| Compound | Space group | Functional | Result |
|---|---|---|---|
| Mo2GaC | R3m | PBEsol | elastic constant C13 164.8 GPa; elastic constant C33 357.2 GPa; elastic constant C44 145.2 GPa; polarization-averaged intraband plasma energy 5.072 eV; basal-plane Drude plasma energy ħω_p 5.738 eV; ħω_p,c 3.365 eV |
| HfVAl2 | P4/mmm | HSE06 | elastic constant C13 85.12 GPa; elastic constant C33 204.0 GPa; elastic constant C44 119.5 GPa; VRH Poisson's ratio 0.247; speed of sound (longitudinal, polycrystalline) 5.722 km s⁻¹; speed of sound (shear waves, polycrystal) 3.316 km s⁻¹ |
| MgHgZn2S4 | R3m | PBEsol | elastic constant C13 45.66 GPa; elastic constant C33 119.6 GPa; elastic constant C44 19.99 GPa; VRH Poisson's ratio 0.344; speed of sound (longitudinal, polycrystalline) 4.564 km s⁻¹; speed of sound (shear waves, polycrystal) 2.225 km s⁻¹ |
| Rb4ZnP2 | R-3m | PBEsol | elastic constant C13 7.31 GPa; elastic constant C33 39.24 GPa; elastic constant C44 4.64 GPa; VRH Poisson's ratio 0.297; speed of sound (longitudinal, polycrystalline) 2.969 km s⁻¹; speed of sound (shear waves, polycrystal) 1.595 km s⁻¹ |